With HSE12s, we obtain for FeNi2Pd8 (C2/m, monoclinic) (remark: doubtful: the cells may be in different spin or electronic states, so their differences needn't come from the stated change) a magnetization M of 0.8 μ_B/atom.
With DFT (r2SCAN), we obtain for AlC2Ta2Zr3 (11-20) (P3m1, trigonal) (6.3 Å film) a surface formation energy of 2.3 J/m2.